Calculated properties

vdW-DF-cx run on SrCo4Ge6, (001)-oriented slab, thickness ≈ 8 Å, indices referred to the ordered cell, Sn substituted for the outermost Ge finished: density of states within about 0.2 eV of the Fermi energy = 0.532 states/eV per atom